Formula; Space group; System; Functional; Remark; Ballistic conductance per unit width [G₀/nm]; Ballistic electrical conductance divided by cross-section area [×10¹⁵ S/m²]; (G_bal/A)/(G_bal/A)_bulk; Conductivity relative to bulk at the same constant relaxation time
cubic Ir; Fm-3m; freestanding 2.31 nm (100) film, 12 atomic layers, 300 K, current along [001]; PBEsol + non-self-consistent spin-orbit coupling on rescaled r2SCAN geometries; not checked against measurements; 47.0; 1.58; 0.813; 0.621